Computed values

AgBe2AlO4 (P-3m1); r2SCAN; magnetic moment 0.0 μB/atom